We ran PBEsol on cubic perovskite CsMgCl₃ in Pm3̄m (remark: doubtful) and found that its hole effective mass (harmonic mean over directions) is 1.223 m_0.

We ran r2SCAN on ordered Sn₀.₅Ge₀.₄Si₀.₁ in Imm2 (at 6 gigapascals) and found that its lowest q = 0 optical phonon frequency ν_opt (minus sign if imaginary) is 27.32 cm-1.